Calculated properties

WNb2SnS8 [C2/m]
functional: PBE
density ρ: 4.714 g/cm3
mean distance to the closest neighbouring atom: 2.462 Å
cell parameter a: 11.67 Å
cell length b: 6.876 Å
unit-cell parameter c: 7.606 Å
β (conventional cell): 120.8 degrees

GaAlP2 [P-4m2]
functional: PBE
density ρ: 3.156 g/cm3
mean distance to the closest neighbouring atom: 2.382 Å
cell parameter a: 3.896 Å
unit-cell parameter c: 5.499 Å
average distance from the P site to its 4 nearest neighbors: 2.384 Å

Y2Zr2O7 [Fd-3m]
functional: PBEsol
density ρ: 5.528 g/cm3
mean distance to the closest neighbouring atom: 2.125 Å
cell parameter a: 10.43 Å
average distance from the Y site to its 8 nearest neighbors: 2.424 Å

AlGa3B4N4Sb4 [P-6m2]
functional: PBE+D3(BJ)
density ρ: 5.035 g/cm3
mean distance to the closest neighbouring atom: 2.011 Å
cell parameter a: 7.006 Å
unit-cell parameter c: 6.381 Å
average distance from the Sb site to its 3 nearest neighbors: 2.022 Å